First-principles data

Calculations on Co(Ge) in GeO3Zn in #62 (site fraction 1/8) with vdW-DF-cx yield a total spin moment per cell of 1 μB and a largest on-site spin moment of 0.658 μB.
With DFT (LDA), we obtain for the (100) surface plane of HgTe5Zn4 in #44 (6.5 Å thick) a VBM depth below vacuum of 5.3 eV.
Calculations on a 2D sheet of Mo2Se3Te in #12 (N = 2 layers) with optB88-vdW yield an electron affinity (EA) of 3.9 eV.
With PET-OMAD-S (machine-learned potential), we obtain for Va(Ir) (q = 0) in IrPt4Sc5 in #123 (40-atom simulation cell, with respect to the elemental phases) a defect formation enthalpy ΔHf of 2.1 eV.
With DFT (LDA), we obtain for S(O) (4-fold site) in Li2O4Rb2Th in #12 (site fraction 1/16) (remark: doubtful: it includes the strain energy of another functional's geometry) a substitutional energy of 2.5 eV.
With mBEEF, we obtain for Nb(Ta) (site 2 of 2) in IrTa in #51 (doped with 8.33% niobium) an electronic density of states near the Fermi level (within about 0.4 eV) of 0.748 states/eV per atom.
With r²SCAN-L, we obtain for B2 AlY an atomic volume of 23 Å3/atom.
Calculations on NbPd6Pt2 in #12 with SCAN+rVV10 yield an electronic density of states near the Fermi level (within about 0.2 eV) of 0.839 states/eV per atom.
With hybrid DFT (HSE06), we obtain for a (100) thin film of IrNi4 (slab thickness ca. 8 Å, Miller indices {310} in the underlying cubic lattice, Cu substitution at the outermost Ni positions) an electronic density of states near the Fermi level (within about 0.2 eV) of 0.262 states/eV per atom, an electron spin polarization in an energy window around EF of -8.76 % and a largest on-site spin moment of 1.097 μB.
Calculations on the (10-10) surface plane of Bi2CaIn2 in #194 (8.0 Å thick) with DFT (r2SCAN) yield an electron work function of 4.0 eV.
With hybrid DFT (HSE06), we obtain for the (11-20) surface of InAlPSb in R3m (10.5 Å film) a VBM depth below vacuum of 5.0 eV.
Calculations on AlMo2N4W in #156 with DFT (r2SCAN) yield a ΔHf of -0.5 eV per atom.
With DFT (r2SCAN), we obtain for a (001) thin film of AgMg2Sr (thickness of about 13 Å, with substitution of the outermost Mg by Li) (remark: doubtful) an electronic density of states near the Fermi level (within about 0.2 eV) of 0.587 states/eV per atom.
Calculations on SSe3TaW in #187 with r²SCAN+rVV10 yield a length of lattice vector a of 3.345 Å and a unit-cell parameter c of 25.73 Å.
Calculations on the (001) surface of KZrF5 in Immm (9.1 Å film) with DFT (LDA) yield a VBM depth below vacuum of 9.4 eV.
Calculations on NbNi4 in #74 with HSE12 yield an electronic density of states near the Fermi level (within about 0.2 eV) of 0.133 states/eV per atom.